| compound | space group | system | theory | remark | result |
|---|---|---|---|---|---|
| monoclinic HfO8Ti3 | Cm | biaxially strained by +2% in the (100) plane, cell otherwise fixed | PBE0 | - | calculated band gap 4.5 eV |
| Mg3Pb3Se5Te | P3m1 | - | AM05 | doubtful: it includes the strain energy of another functional's geometry | formation energy -0.7 eV per atom |
| hexagonal InK2O4Sc | P-6m2 | (0001) biaxial strain, ε = +1% | DFT-r2SCAN | - | energy relative to the unstrained cell 2.018 meV/atom; mean in-plane stress, positive in tension 2.568 GPa |
| tetragonal NbO4Sr2 | I4/mmm | - | MACE-MPA-0 (machine-learned potential) | - | formation energy -2.9 eV per atom |
| α-Li3N | - | (0001) biaxial strain, ε = -1.2% | TASK | - | electron effective mass 0.34 electron masses |
| tetragonal Ag2MgSiTe4 | I-4 | - | DFT-r2SCAN | - | hole mass (harmonic mean over directions) 0.355 m_e |
| hexagonal Au3Co2Ti3 | P-62m | under +2.25% shear between [11-20] and [0001] | MACE-MPA-0 (machine-learned potential) | - | energy relative to the unstrained cell 1.163 meV/atom; shear stress 1.087 GPa |
| trigonal Ge2Si7Sn3 | P3m1 | - | PET-OMat-S (machine-learned potential) | - | lowest optical phonon at the zone centre (negative if imaginary) 41.53 cm⁻¹ |